Simulation summary

compound; symmetry; case; method; density of states within about 0.4 eV of the Fermi level [states/eV per atom]
Pt12Pd3Ga; P4/mmm; neutral V_Pt center (site 2 of 5), 32-atom cell; DFT-PBEsol; 1.241